First-principles data

Formula; Case; Theory; Remark; Energy relative to the polar o-phase (Pca2_1) [meV per formula unit]
orthorhombic antipolar ZrO2 (space group No. 61, Pbca) containing lead on 6.25% of its cation sites and charge-balancing oxygen vacancies on 3.12% of its O sites; fully relaxed Zr30Pb2O62 supercell, one special quasi-random structure; DFT-PBEsol; not checked against measurements; -11.6
antipolar orthorhombic (Pbca) HfO2 with Si on 6.25% of cation sites and uncompensated O vacancies on 1.56% of O sites; fully relaxed Hf30Si2O63 supercell, one special quasi-random structure; DFT-PBEsol; not checked against measurements; 3.9
P21/c-phase ZrO2 with 12.5% of the cation sites taken by Y and 6.25% of the anion sites taken by F; fully relaxed Zr28Y4O60F4 supercell, one special quasi-random structure; DFT (LDA); not checked against measurements; -32.1
vacancy-compensated antipolar Pbca-Hf0.5Zr0.5O2 (3.12 cation% Gd, 3.12 cation% Sc, 1.56% of O sites vacant); fully relaxed Hf15Zr15GdScO63 supercell, one special quasi-random structure; DFT-PBEsol; not checked against measurements; -11.5
dual cation-doped m-ZrO2 (P21/c) with Al on 6.25% and Ga on 6.25% of cation sites and charge-compensating vacancies on 3.12% of O sites; fully relaxed Zr28Al2Ga2O62 supercell, one special quasi-random structure; DFT-PBEsol; "not checked against measurements; the polar phase is strongly distorted"; -45.3
Al/F co-doped Hf0.5Zr0.5O2 (antipolar o-phase, Pbca, 12.5% Al on cation sites, 6.25% F on anion sites); fully relaxed Hf14Zr14Al4O60F4 supercell, one special quasi-random structure; DFT (LDA); "not checked against measurements; a more distorted form of the stress-free polar phase is lower"; 7.4
monoclinic P21/c HfO2 with 18.8% cation-site Al doping and 4.69% of O sites vacant for charge compensation; fully relaxed Hf26Al6O61 supercell, one special quasi-random structure; HSE06 on r²SCAN+rVV10 geometries; "not checked against measurements; the polar phase is strongly distorted"; -101.7
tetragonal (P42/nmc) HfO2 co-doped with 3.12 at.% Gd and 3.12 at.% Nb (cation basis); fully relaxed Hf30GdNbO64 supercell, one special quasi-random structure; DFT-r2SCAN; the same calculation in r2SCAN+rVV10 missed its lab check; 68.1
orthorhombic antipolar Hf0.5Zr0.5O2 (space group No. 61, Pbca) containing yttrium on 6.25% of its cation sites and charge-balancing oxygen vacancies on 1.56% of its O sites; fully relaxed Hf15Zr15Y2O63 supercell, one special quasi-random structure; DFT-r2SCAN; not checked against measurements; -9.2
tetragonal (P42/nmc) ZrO2:Sr with Sr at a cation-site fraction of 6.25% and compensating V_O at an O-site fraction of 3.12%; fully relaxed Zr30Sr2O62 supercell, one special quasi-random structure; DFT (LDA); the same calculation in r2SCAN+rVV10 missed its lab check; -34.1
P42/nmc Y:HfO2 (6.25% Y on the cation sublattice, 1.56% compensating V_O on the O sublattice, dopants filling adjacent (010) cation planes in sequence, indexed in the polar-phase cell); Hf30Y2O63 supercell, cell shape and volume relaxed to zero stress; HSE06 on r²SCAN+rVV10 geometries; "the same calculation in r2SCAN+rVV10 missed its lab check; the tetragonal cell is distorted, and is tetragonal only on average"; 41.8
monoclinic Hf0.5Zr0.5O2 (P21/c) with uncompensated O vacancies on 1.56% of O sites; fully relaxed Hf16Zr16O63 supercell, one special quasi-random structure; DFT-r2SCAN; not checked against measurements; -49.5